Compound	Space group	Method	Result
NdTlZn	No. 194	r2SCAN	L* 74; CIE 1976 a* coordinate 4; CIELAB b* 1; CIELAB chroma C* 4
C19H9F6O3P	R-3c	r2SCAN+rVV10 shifted to the HSE06 gap	calculated E$_{onset}$ − E$_g$ 0.00 eV; E$_{onset}$ (direct absorption, α = 10/μm) 2.70 eV; optical absorption coefficient for vertical transitions at a wavelength of 589 nm 0.00 per μm; limiting efficiency of a 0.5-micrometre-thick solar cell based on the direct absorption spectrum 9.8 %
TlInHfBr6	P-31c	r2SCAN+rVV10	ΔH$_f$ -1.24 eV per atom
Mn$_2$Ru	No. 194	r2SCAN	max. atomic-sphere spin moment m$_s$ 2.92 Bohr magnetons; energy by which the best altermagnetic configuration is favored over the best non-altermagnetic one -298 meV per magnetic atom
BaRhSb	No. 14	r2SCAN+rVV10	ΔH$_f$ -0.91 eV per atom
Cu2SbAs	Amm2	r2SCAN	ΔH$_f$ 0.09 eV per atom
Y3Mg3CuZn2	P-62m	r2SCAN	product of resistivity and electron mean free path along the least favourable axis 23.6 ×10⁻¹⁶ Ω m²
Mn$_3$SiW$_2$	No. 194	r2SCAN	mean W Bader volume 15.7 Å³; mean Mn Bader volume 10.6 Å³; mean Si Bader volume 12.9 Å³
La$_4$Ni$_3$Sn$_8$	No. 25	r2SCAN	ΔH$_f$ -0.70 eV per atom
Cs$_3$GdO$_3$	No. 12	r2SCAN+rVV10	effective electron mass at 2° to the [101] direction 0.44 m_0; effective electron mass at 4° to the [10$\bar{1}$] direction 0.64 m_0; m$_e$*[010] 0.67 m_0
BiCl$_6$TlZn	No. 163	r2SCAN+rVV10	calculated E$_g$ 3.75 eV
RbCmSiS$_4$	No. 62	r2SCAN+rVV10	average net Bader charge per Rb atom 0.85 e; ⟨q$_{Bader}$⟩(Cm) 1.89 e; average net Bader charge per Si atom 2.71 e; average net Bader charge per S atom -1.36 e
Au$_5$Bi$_2$Ge	No. 8	r2SCAN	cell volume per atom 21.3 Å^3/atom
Na3PaSn2Te6	C2/m	r2SCAN+rVV10	principal EFG component V$_{zz}$ at the Pa site 8.42 ×10²¹ V/m²; EFG asymmetry parameter η at the Pa site 0.05; principal EFG component V$_{zz}$ at the Sn site -1.46 ×10²¹ V/m²; EFG asymmetry parameter η at the Sn site 0.16
GeLi$_2$O$_2$S$_2$Sr	No. 5	r2SCAN	hull distance 56 meV per atom; cohesive energy (E$_{coh}$) 4.45 eV per atom; crystal density 3.21 g/cc
NiPtRuV	No. 47	r2SCAN	stiffness coefficient c$_{11}$ 322 GPa; stiffness coefficient c$_{12}$ 192 GPa; stiffness coefficient c$_{13}$ 156 GPa; stiffness coefficient c$_{22}$ 334 GPa; stiffness coefficient c$_{23}$ 144 GPa; stiffness coefficient c$_{33}$ 387 GPa
NaBaB5O9	P21/c	r2SCAN	hole mass along the b-axis 19 m_0; m*$_h$ (17° off [101]) 48 m_0
CuMgO2	I4_1/amd, tetragonal	r2SCAN	electron effective mass in the ab plane 1.9 m_0
Sr3Ca3SnS8	R-3m	r2SCAN+rVV10	elastic shear modulus 33.2 GPa; Young's modulus 82.1 GPa; Poisson's ratio (μ) 0.24; crystal density 3.23 g/cc; K 52.1 GPa; universal anisotropy factor A$_U$ 0.35
B$_6$NbTa$_2$	No. 191	r2SCAN	density of states at the Fermi energy including spin-orbit interaction 0.34 per eV per atom; cohesive energy per atom with spin-orbit coupling (SOC) 7.21 eV per atom
AlGa$_2$Sc$_8$	No. 71	r2SCAN	modulus of the aluminum nuclear quadrupole coupling e²Qq/h 2.48 MHz; position of the highest-frequency peak in the aluminum NQR spectrum 0.744 MHz
As$_4$Hf$_3$NiPd$_3$	No. 6	r2SCAN	density of states at the Fermi energy including spin-orbit interaction 0.10 per eV per atom
O$_{22}$Pr$_4$Si$_4$V$_5$	No. 2	r2SCAN+U	nearest-neighbour Si–O distance 1.59 angstrom; nearest-neighbour V–O distance 1.95 angstrom; nearest-neighbour Pr–O distance 2.42 angstrom
Ba$_4$Ir$_3$O$_{10}$	No. 64	r2SCAN	ΔH$_f$ -1.97 eV per atom